First-principles data

Heusler InAu$_2$Pr / DFT-r2SCAN / electron occupation of the 5d subshell per praseodymium atom 2.4 / occupied Pr 5d band centre relative to E$_F$ -2.82 eV / electron occupation of the 5d subshell per gold atom 9.6 / occupied Au 5d band centre relative to E$_F$ -4.56 eV / electron occupation of the 5s subshell per indium atom 1.3 / occupied In 5s band centre relative to E$_F$ -5.55 eV
Pd5B (space group Cm) / DFT-r2SCAN / electron occupation of the 4d subshell per palladium atom 9.2 / occupied Pd 4d band centre relative to E$_F$ -2.78 eV / electron occupation of the 2p subshell per boron atom 2.2 / occupied B 2p band centre relative to E$_F$ -4.96 eV